ordered In$_{0.5}$Al$_{0.5}$N (P3m1, #156), (11$\bar{2}$0) face, 6.7 Å slab | PBEsol+D3 | VBM depth below vacuum: 5.41 eV
ordered Sn$_{0.5}$Ge$_{0.5}$O$_{2}$ (Cmmm, #65) | DFT-PBEsol (remark: doubtful) | orientationally averaged electronic relative permittivity ε$_{r}$,∞: 4.641 | directionally averaged long-wavelength refractive index: 2.154
Pb10S8TeSe (P-1) | PET-OMat-S (machine-learned potential) | formation energy: -0.53 eV per atom
Al2Si2O7 (C2/c), (001) surface, 4.4 Å film | DFT-PBE (remark: doubtful: it includes the strain energy of another functional's geometry) | specific surface energy: 1.41 J m⁻²
wurtzite SiC, (10$\bar{1}$0) face, film thickness: 10.7 Å, termination: H | DFT (LDA) | VBM depth below vacuum: 5.08 eV
MnKCsH$_{6}$ (F$\bar{4}$3m, #216) | DFT-PBEsol | magnetization M: 0.33 μ_B/atom
PdPtFe$_{2}$ (Pmmm, #47), (110) face, 6.5 Å slab | DFT-PBEsol | magnetization M: 1.72 μ_B/atom
rutile CrO2 (P42/mnm), (001) surface, 7.2 Å film | DFT-PBEsol | average DOS within approximately ±0.2 eV of the Fermi level: 0.169 states/eV per atom | maximum spin magnetic moment on a single atom: 2.608 Bohr magnetons